r2SCAN predicts that KSrSb2O6 (Fm-3m) has a mass density of 5.73 g/cc, a decomposition energy (negative if stable) of 101 meV atom⁻¹, an atomization energy per atom of 4.44 eV atom⁻¹ and a Fermi-level density of states of 0.07 per eV per atom.

r2SCAN gives Tl2FeIF4 (P21/c) a mass density of 6.77 g/cc, a decomposition energy (negative if stable) of 23 meV atom⁻¹ and an atomization energy per atom of 3.69 eV atom⁻¹.

r2SCAN predicts that Ba1 Cl3 Li1 (#63) has a mass density of 3.37 g/cc, a decomposition energy (negative if stable) of 42 meV atom⁻¹ and an atomization energy per atom of 4.06 eV atom⁻¹.

r2SCAN predicts that Bi1 S3 Sc1 (#62) has a mass density of 5.16 g/cc, a decomposition energy (negative if stable) of 26 meV atom⁻¹ and an atomization energy per atom of 4.32 eV atom⁻¹.

r2SCAN gives TlSeH (Cmc21) a mass density of 6.30 g/cc, a decomposition energy (negative if stable) of 27 meV atom⁻¹ and an atomization energy per atom of 2.54 eV atom⁻¹.

r2SCAN+rVV10 gives SiH2 (C2/m) a mass density of 1.28 g/cc, a decomposition energy (negative if stable) of 34 meV atom⁻¹ and an atomization energy per atom of 3.13 eV atom⁻¹.

r2SCAN predicts that Mg1 Tl1 Zr2 (#123) has a mass density of 7.57 g/cc, an atomization energy per atom of 3.81 eV atom⁻¹ and a Fermi-level density of states of 0.891 per eV per atom.

r2SCAN predicts that Cl4 Pd1 Tl2 (#123) has a mass density of 5.04 g/cc, a decomposition energy (negative if stable) of -8 meV atom⁻¹ and an atomization energy per atom of 2.93 eV atom⁻¹.

r2SCAN gives Ag3 As1 Ge2 Yb3 (#189) a mass density of 9.46 g/cc, an atomization energy per atom of 3.48 eV atom⁻¹ and a Fermi-level density of states of 1.695 per eV per atom.

PBEsol gives As1 Cs1 Hg1 Ru1 (#129) a mass density of 7.77 g/cc and a Fermi-level density of states of 0.54 per eV per atom.

PBEsol predicts that In2 Pd2 Sr1 (#139) has a mass density of 7.49 g/cc and a Fermi-level density of states of 0.45 per eV per atom.

rev-vdW-DF2 gives Ba1 Bi1 Po2 Te1 (#11) a mass density of 7.84 g/cc and a Fermi-level density of states of 0.26 per eV per atom.

r2SCAN predicts that Nb1 Ru1 Ta2 (#225) has a mass density of 13.93 g/cc, a decomposition energy (negative if stable) of 20 meV atom⁻¹, an atomization energy per atom of 7.45 eV atom⁻¹ and a Fermi-level density of states of 0.59 per eV per atom.

r2SCAN gives half-Heusler LuPdBi a mass density of 11.30 g/cc, a decomposition energy (negative if stable) of -144 meV atom⁻¹, an atomization energy per atom of 4.53 eV atom⁻¹ and a Fermi-level density of states of 0.01 per eV per atom.

r2SCAN gives P8 Pd1 W1 (#163) a mass density of 5.80 g/cc, a decomposition energy (negative if stable) of 33 meV atom⁻¹, an atomization energy per atom of 4.18 eV atom⁻¹ and a Fermi-level density of states of 0.10 per eV per atom.

PBEsol predicts that Ca3 N1 Na1 (#156) has a mass density of 1.82 g/cc and a Fermi-level density of states of 0.50 per eV per atom.

PBEsol gives Pd4HgIn3 (P4/mmm) a mass density of 11.79 g/cc and a Fermi-level density of states of 0.34 per eV per atom.

r2SCAN predicts that lithium magnesium borate (LiMgBO3) (#176) has a mass density of 2.71 g/cc and an atomization energy per atom of 5.70 eV atom⁻¹.

In experiments on Cl2 Nb1 S2 (C2/m), the density is 3.45 g/cm³ (monoclinic, X-ray density). r2SCAN+D3 predicts that Cl2 Nb1 S2 (#12) has a mass density of 3.50 g/cc and a decomposition energy (negative if stable) of -54 meV atom⁻¹.

r2SCAN predicts that Au1 N1 Ni3 (#221) has a mass density of 11.71 g/cc, an atomization energy per atom of 4.48 eV atom⁻¹ and a Fermi-level density of states of 0.766 per eV per atom.

PBE gives V2MoB4 (Immm) a mass density of 6.40 g/cc, a decomposition energy (negative if stable) of 49 meV atom⁻¹, an atomization energy per atom of 6.68 eV atom⁻¹ and a Fermi-level density of states of 0.40 per eV per atom.

r2SCAN+rVV10 predicts that TaMoTe4 (Pm) has a mass density of 8.34 g/cc, a decomposition energy (negative if stable) of 22 meV atom⁻¹, an atomization energy per atom of 4.40 eV atom⁻¹ and a Fermi-level density of states of 0.50 per eV per atom.

r2SCAN predicts that Al1 Ca1 Li1 (#74) has a mass density of 1.78 g/cc, a decomposition energy (negative if stable) of 6 meV atom⁻¹, an atomization energy per atom of 2.61 eV atom⁻¹ and a Fermi-level density of states of 0.46 per eV per atom.

r2SCAN gives BaPdN (P42/mmc) a mass density of 6.79 g/cc, a decomposition energy (negative if stable) of 120 meV atom⁻¹, an atomization energy per atom of 4.18 eV atom⁻¹ and a Fermi-level density of states of 0.41 per eV per atom.

r2SCAN gives ordered Mg0.5Zn0.5As2 (#22) a mass density of 4.74 g/cc, a decomposition energy (negative if stable) of 56 meV atom⁻¹ and an atomization energy per atom of 2.73 eV atom⁻¹.

r2SCAN+rVV10 predicts that O1 Se3 Sn4 (#31) has a mass density of 6.10 g/cc, a decomposition energy (negative if stable) of 83 meV atom⁻¹ and an atomization energy per atom of 3.74 eV atom⁻¹.

r2SCAN+rVV10 gives Ir1 Pd2 Te4 (#10) a mass density of 9.44 g/cc, a decomposition energy (negative if stable) of 60 meV atom⁻¹, an atomization energy per atom of 4.09 eV atom⁻¹ and a Fermi-level density of states of 0.46 per eV per atom.

r2SCAN+rVV10 gives Mg1 Ru2 Zr1 (#225) a mass density of 8.32 g/cc, an atomization energy per atom of 5.60 eV atom⁻¹ and a Fermi-level density of states of 0.835 per eV per atom.

r2SCAN+rVV10 gives Pt3 Ta1 (#59) a mass density of 20.60 g/cc, a decomposition energy (negative if stable) of -93 meV atom⁻¹, an atomization energy per atom of 7.45 eV atom⁻¹ and a Fermi-level density of states of 0.50 per eV per atom.

As measured, ICl (P21/c) has a density of 3.66 g/cm³ (β, 273 K). rev-vdW-DF2 gives ICl (P21/c) a mass density of 4.03 g/cc and a decomposition energy (negative if stable) of -3 meV atom⁻¹.

r2SCAN+rVV10 gives CaAl2O(BO3)2 (R32) a mass density of 2.42 g/cc, a decomposition energy (negative if stable) of 59 meV atom⁻¹ and an atomization energy per atom of 6.60 eV atom⁻¹.

Experiment gives Na2BeSi2O6 (chkalovite, Fdd2) a density of 2.662 g/cm³ (measured specific gravity). r2SCAN gives Na2BeSi2O6 (I-42m) a mass density of 2.02 g/cc and an atomization energy per atom of 5.69 eV atom⁻¹.